With PET-MAD-S 1.6 (machine-learned potential), we obtain for the (101) tetragonal CuSr₂ surface [I4/mcm, tetragonal] (film 10.3 angstroms in thickness) a surface energy σ of 0.40 J m-2.
Calculations on the (110) tetragonal Ni₃CoFe surface [I4mm, tetragonal] (film 6.9 angstroms in thickness) with MEAM (force field) yield a surface energy σ of 2.04 J m-2.
Calculations on the (100) orthorhombic AgW₅ surface [Cmmm, orthorhombic] (film 9.1 angstroms in thickness) with mBEEF (remark: doubtful: it includes the strain energy of another functional's geometry) yield a surface energy σ of 2.61 J m-2.
Calculations on the (100) monoclinic GaLa₃Si surface [P2₁/m, monoclinic] (film 13.7 angstroms in thickness) with DFT (r2SCAN) (remark: doubtful: it includes the strain energy of another functional's geometry) yield a surface energy σ of 1.03 J m-2.
Calculations on the (010) orthorhombic Ga₂Zr surface [Cmmm, orthorhombic] (film 6.4 angstroms in thickness) with AM05 (remark: doubtful: it includes the strain energy of another functional's geometry) yield a surface energy σ of 1.40 J m-2.
With r2SCAN+rVV10, we obtain for the (001) cubic In surface [P4₁32, cubic] (film 4.0 angstroms in thickness) a surface energy σ of 0.56 J m-2. Experimentally, In (I4/mmm) has a mean surface energy of 0.674 J/m² (high temperature, near melting point).
Calculations on the (110) orthorhombic GaMnB surface [Cmmm, orthorhombic] (film 5.5 angstroms in thickness) with DFT-PBEsol yield a surface energy σ of 2.23 J m-2.
Calculations on the (110) monoclinic HfCu₂S₃ surface [C2/m, monoclinic] (film 7.2 angstroms in thickness) with DFT (LDA) (remark: doubtful: it includes the strain energy of another functional's geometry) yield a surface energy σ of 0.83 J m-2.
With DFT-PBEsol, we obtain for the (110) tetragonal Ni₂Pd₃Fe₃Mn₂ surface [P4mm, tetragonal] (film 3.8 angstroms in thickness) (remark: not the ground state) a surface energy σ of 2.06 J m-2.
Calculations on the (101̄0) rhombohedral ordered Sc₀.₅Ga₀.₅N surface [R3̄m, rhombohedral] (film 5.4 angstroms in thickness) with PET-OMat-S (machine-learned potential) yield a surface energy σ of 1.25 J m-2.
With DFT (r2SCAN), we obtain for the (110) surface of Sr2Ca2Mg [I4/mmm] (5.9 Å film) a surface energy σ of 0.45 J m-2.
Calculations on the (110) tetragonal Al₃Ir₂Mn surface [P4/mmm, tetragonal] (film 8.3 angstroms in thickness) with HSE12 (remark: doubtful: it includes the strain energy of another functional's geometry) yield a surface energy σ of 1.75 J m-2.
With PET-MAD-S 1.6 (machine-learned potential), we obtain for the (110) tetragonal Hf₅Se₄ surface [I4/m, tetragonal] (film 7.3 angstroms in thickness) a surface energy σ of 0.73 J m-2.
Calculations on the (101) tetragonal Al₂ZnSe₄ surface [I4̄2m, tetragonal] (film 14.6 angstroms in thickness) with PET-MAD-S 1.6 (machine-learned potential) yield a surface energy σ of 0.61 J m-2.
With DFT (LDA), we obtain for the (100) orthorhombic ordered Mg₀.₄Cd₀.₆S surface [Imm2, orthorhombic] (film 8.1 angstroms in thickness) (remark: doubtful: it includes the strain energy of another functional's geometry) a surface energy σ of 0.58 J m-2.
With rev-vdW-DF2, we obtain for the (010) monoclinic BiOsSe surface [P2₁/c, monoclinic] (film 6.4 angstroms in thickness) (remark: doubtful: it includes the strain energy of another functional's geometry) a surface energy σ of 1.05 J m-2.
With WC, we obtain for the (001) orthorhombic BaTeS₃ surface [Pnma, orthorhombic] (film 22.0 angstroms in thickness) (remark: doubtful: it includes the strain energy of another functional's geometry) a surface energy σ of 0.33 J m-2.
Calculations on the (110) cubic Li₂O surface [Fm3̄m, cubic] (film 11.3 angstroms in thickness) with DFT-PBEsol yield a surface energy σ of 1.02 J m-2.
Calculations on the (100) tetragonal Ga₂Rh₂Y surface [P4/nmm, tetragonal] (film 6.3 angstroms in thickness) with hybrid DFT (HSE06) (remark: doubtful: it includes the strain energy of another functional's geometry) yield a surface energy σ of 1.50 J m-2.
With r2SCAN+SOC, we obtain for the (100) tetragonal Au₄Ti surface [I4/m, tetragonal] (film 6.5 angstroms in thickness) (remark: doubtful: it includes the strain energy of another functional's geometry) a surface energy σ of 1.73 J m-2.
With DFT-PBEsol, we obtain for the (100) monoclinic CrP₂ surface [C2/m, monoclinic] (film 10.6 angstroms in thickness) a surface energy σ of 1.75 J m-2.
With DFT-PBEsol, we obtain for the (110) tetragonal AlCuAgTi surface [P4mm, tetragonal] (film 4.0 angstroms in thickness) a surface energy σ of 1.65 J m-2.
Calculations on the (010) orthorhombic TiWO₄ surface [P2₁2₁2, orthorhombic] (film 9.9 angstroms in thickness) with DFT (r2SCAN) yield a surface energy σ of 0.84 J m-2.
Calculations on the (010) monoclinic NiLi₂O₃ surface [C2/m, monoclinic] (film 8.4 angstroms in thickness) with DFT (r2SCAN) (remark: doubtful: it includes the strain energy of another functional's geometry) yield a surface energy σ of 2.49 J m-2.
Calculations on the (101̄0) hexagonal Ti₆GeSi₂ surface [P6̄2m, hexagonal] (film 17.8 angstroms in thickness) with rVV10 (remark: doubtful: it includes the strain energy of another functional's geometry) yield a surface energy σ of 2.49 J m-2.
Calculations on the (001) orthorhombic SnRu₆Hf₅ surface [Immm, orthorhombic] (film 13.6 angstroms in thickness) with optB88-vdW (remark: doubtful: it includes the strain energy of another functional's geometry) yield a surface energy σ of 2.73 J m-2.
With DFT (r2SCAN), we obtain for the (001) tetragonal Na₃SbS₄ surface [P4̄2₁c, tetragonal] (film 10.8 angstroms in thickness) a surface energy σ of 0.28 J m-2.
With optB88-vdW, we obtain for the (101̄0) hexagonal Ga₂VZr₆ surface [P6̄2m, hexagonal] (film 19.6 angstroms in thickness) (remark: doubtful: it includes the strain energy of another functional's geometry) a surface energy σ of 1.78 J m-2.
With r2SCAN+rVV10, we obtain for the (100) orthorhombic CoNbP surface [Pnma, orthorhombic] (film 12.1 angstroms in thickness) a surface energy σ of 3.12 J m-2.
With HSEsol, we obtain for the (110) surface of MnAuAg [I4mm] (11.8 Å film) (remark: doubtful: it includes the strain energy of another functional's geometry) a surface energy σ of 1.10 J m-2.
Calculations on the (100) tetragonal CoRuSc₄ surface [I422, tetragonal] (film 12.5 angstroms in thickness) with r2SCAN+rVV10 yield a surface energy σ of 1.41 J m-2.
With hybrid DFT (HSE06), we obtain for the (101) tetragonal Cu₃ScY₂ surface [P4/mmm, tetragonal] (film 15.9 angstroms in thickness) (remark: doubtful: it includes the strain energy of another functional's geometry) a surface energy σ of 1.47 J m-2.